Q: What does HSE06 give for interstitial H near the interface of Al2O3 on Al0.25Ga0.75N(0001) (2.4 Å into the amorphous Al2O3 from interface 1, the Ga face, (0001), of Al0.25Ga0.75N against Al2O3, bonded to 1 O at charge +1, bonded to 3 Al at charge -1) (remark: one site in one model; this method missed its lab check)?
A: The 1H isotropic hyperfine interaction at the main spin-bearing atom, charge state 0 is 1016.5 MHz.

Q: What does HSE06 give for interstitial hydrogen near the interface between amorphous Al2O3 and the underlying amorphous InGaZn4O7 (1.2 Å from interface 1 in a-InGaZn4O7, bonded to 1 O for q = +1 and to 1 In for q = -1) (remark: one site in one model; this method missed its lab check)?
A: The 1H isotropic hyperfine interaction at the main spin-bearing atom, charge state 0 is 1343.6 MHz.